## slab model of the orthorhombic Pca21 Hf0.5Zr0.5O2 (100) surface (free-standing, 6 cation layers), polar axis c, Hf and Zr in alternate planes, with 2 H2O taken up on each face per 26 Å² cell
r2SCAN+rVV10 results
remark: this method missed its lab check
surface energy γ (mean of both faces, relative to the crystal and free H2O at 0 K): -0.07 J m⁻²

## wurtzite AlN (0001) slab model (space group P63mc, 2 cation layers, no substrate), 2×2 cell, with 3 × (OH⁻ added on the positive face and H⁺ added on the negative face) per 33 Å² cell
PBEsol on r2SCAN+rVV10 geometries results
remark: not checked against measurements; it may have no barrier to the lower form; only metastable
surface energy γ (mean of both faces, relative to the crystal and free H2O at 0 K): 0.07 J m⁻²
excess energy over bulk wurtzite (space group P63mc) and isolated H2O at 0 K: 35.2 meV per cation

## slab model of the orthorhombic Pca21 ZrO2 (010) surface (free-standing, 6 cation layers), polar axis c, 1×2 cell, bare
LDA on r2SCAN+rVV10 geometries results
remark: not checked against measurements; it may have no barrier to the lower form; only metastable
surface energy γ (mean of both faces): 1.95 J m⁻²
E − E(bulk monoclinic P21/c): 583.9 meV per cation
magnitude of the vacuum-level offset between the two faces: 0.65 eV

## Ti (space group P63/mmc, hexagonal), (11-27) facet, unreconstructed, vicinal to (0001)
DFT-PBEsol results
remark: not checked against measurements
surface energy γ: 2.29 J m⁻²
experiment: Ti (Im-3m): mean surface energy = 1.7 J/m² (high temperature, near melting point)

## Rh (space group Fm-3m, cubic), (650) facet, unreconstructed, vicinal to (110)
r2SCAN+rVV10 on rescaled PBEsol geometries results
remark: not checked against measurements; run without spin, though a magnetic state lies lower
surface energy γ: 3.08 J m⁻²

## wurtzite ZnO (0001) slab model (space group P63mc, 7 cation layers, no substrate), 2×2 cell, with 2 × (OH⁻ added on the positive face and H⁺ added on the negative face) per 36 Å² cell
PBEsol on r2SCAN+rVV10 geometries results
remark: not checked against measurements
surface energy γ (mean of both faces, relative to the crystal and free H2O at 0 K): 0.46 J m⁻²
excess energy over bulk wurtzite (space group P63mc) and isolated H2O at 0 K: 74.4 meV per cation
adsorption energy ΔE_ads of H2O on the bare slab, normalized per pair of surface charges added (negative if stabilizing): -2.861 eV

## Pmn21-HfO2 (polar orthorhombic) as a freestanding (010) slab 6 cation layers thick, indexed on a 3.4 × 5.1 × 3.8 Å cell, with 1 H2O taken up on each face per 26 Å² cell
HSE06 on r2SCAN+rVV10 geometries results
remark: the same calculation in r2SCAN+rVV10 missed its lab check
surface energy γ (mean of both faces, relative to the crystal and free H2O at 0 K): 0.40 J m⁻²
total-energy change on adsorption per H2O added to the pristine slab (negative if stabilizing): -0.765 eV

## a free-standing (100) film of 8 cation layers cut from rock salt (Fm-3m) MgO, 2×2 cell, with 4 HF taken up on each face per 35 Å² cell
LDA on r2SCAN+rVV10 geometries results
remark: not checked against measurements
surface energy γ (mean of both faces, relative to the crystal and free HF at 0 K): -1.99 J m⁻²
energy relative to the bulk rock salt (Fm-3m) phase and free HF at 0 K: -272.4 meV per cation

## WSi2, (4 3 -1) face, C11b structure, unreconstructed, vicinal to (110), second lowest-energy edge termination in PBEsol at midway chemical potentials, whose least coordinated atom is Si with 5 neighbours, with 1 more Si atom per period than the crystal and its terraces would have
r2SCAN+rVV10 on rescaled PBEsol geometries results
remark: not checked against measurements
surface energy γ (chemical potentials midway between the pure elements' limits): 2.83 J m⁻²

## unsupported slab model of β-Ga2O3(010) built from 10 cation layers of the C2/m crystal, indexed on a 12.2 × 3.0 × 5.8 Å cell, at -2% biaxial strain, bare
r2SCAN+rVV10 results
remark: not checked against measurements
surface energy γ (mean of both faces, relative to the equally strained crystal): 1.78 J m⁻²
energy relative to the bulk β (C2/m) phase without strain: 392.3 meV per cation

## Ni (space group Fm-3m, cubic), (465) facet, unreconstructed, vicinal to (111)
r2SCAN+rVV10 on rescaled PBEsol geometries results
remark: not checked against measurements
surface energy γ: 2.66 J m⁻²
experiment: Ni (Fm-3m): mean surface energy = 1.86 J/m² (in ultra high vacuum or helium)

## TiN (space group Fm-3m, cubic), (7 11 9) face, unreconstructed, vicinal to Ti-ended (111), second lowest-energy edge termination in PBEsol at midway chemical potentials, whose least coordinated atom is Ti with 2 neighbours, stoichiometric
RPBE on rescaled PBEsol geometries results
remark: not checked against measurements
surface energy γ (chemical potentials midway between the pure elements' limits): 3.19 J m⁻²

## c-CeO2(110) (fluorite, Fm-3m, free-standing slab, 8 cation layers), with 2 NH3 taken up on each face per 42 Å² cell
r2SCAN on r2SCAN+rVV10 geometries results
remark: not checked against measurements
surface energy γ (mean of both faces, relative to the crystal and free NH3 at 0 K): 0.69 J m⁻²
energy relative to bulk cubic fluorite (Fm-3m) and free NH3 at 0 K: 222.6 meV per cation
total-energy change on adsorption per NH3 added to the pristine slab (negative if stabilizing): -0.692 eV

## Ir (space group Fm-3m, cubic), (430) facet, unreconstructed, vicinal to (110)
r2SCAN+rVV10 on rescaled PBEsol geometries results
remark: not checked against measurements
surface energy γ: 3.62 J m⁻²

## unsupported (101) slab of rutile GeO2 (space group P42/mnm) containing 10 cation layers, bare
LDA on r2SCAN+rVV10 geometries results
remark: not checked against measurements
surface energy γ (mean of both faces): 1.94 J m⁻²
formation energy from the bulk rutile polymorph (P42/mnm): 280.7 meV per cation
magnitude of the vacuum-level offset between the two faces: 0.01 eV

## Co (space group Fm-3m), (100) surface, unreconstructed
r2SCAN+rVV10 on rescaled PBEsol geometries results
remark: not checked against measurements
surface energy γ: 2.77 J m⁻²
experiment: Co (Fm-3m): mean surface energy = 2.282 J/m² (high temperature, near melting point)

## W (space group Im-3m), (311) surface, unreconstructed, vicinal to (211)
DFT-PBEsol results
remark: not checked against measurements
surface energy γ: 4.05 J m⁻²
experiment: W (bcc, Im-3m): mean surface energy = 2.8 J/m²

## a free-standing (100) film of 6 cation layers cut from rutile (P42/mnm) TiO2, 2×2 cell, with 5 HF taken up on each face per 54 Å² cell
r2SCAN on r2SCAN+rVV10 geometries results
remark: not checked against measurements
surface energy γ (mean of both faces, relative to the crystal and free HF at 0 K): -0.94 J m⁻²
total-energy change on adsorption per HF added to the pristine slab (negative if stabilizing): -1.257 eV